Simulation summary

Task: estimate the DFT (LDA) result for ZrCo2P2 in P-3m1, No. 164 (uniaxial strain ∥ [11-20]: +3%, transverse dimensions constant).
Answer: DOS near EF (about ±0.2 eV) 0.861 states/eV per atom

Task: estimate the DFT (LDA) result for CoNiCu2 in I-4m2.
Answer: DOS near EF (about ±0.2 eV) 1.286 states/eV per atom, mean carrier speed at the Fermi energy 2.060 10⁵ m/s, DOS spin polarization near EF -73.50 % and largest atomic spin magnetic moment 1.593 μB

Task: estimate the DFT-PBEsol result for Ag5Pt in Cmmm, No. 65 (at the lattice parameters of Rh5Pt).
Answer: DOS near EF (about ±0.2 eV) 0.241 states/eV per atom

Q: What does MS2 give for AgTaPt2 in Pmm2?
A: The DOS near EF (about ±0.2 eV) is 0.581 states/eV per atom and the mean carrier speed at the Fermi energy is 5.167 10⁵ m/s.